Calculated properties

Mn on B's site in BN (space group F-43m) (charge +2, spin 1, about Td symmetry, nucleus: B with 4 N at 1.55 to 1.56 Å, 5.13 Å from the atom with the most spin, mean of 12 alike) was studied in DD-PBE0 on HSE06 geometries, where its isotropic ¹¹B hyperfine coupling a equals 0.27 MHz, its axial ¹¹B hyperfine coupling b (A∥ = a + 2b) equals 0.14 MHz, its quadrupole coupling eQVzz/h of ¹¹B equals 0.18 MHz and its net spin on the atom (in its Voronoi cell) equals 0.000 electrons.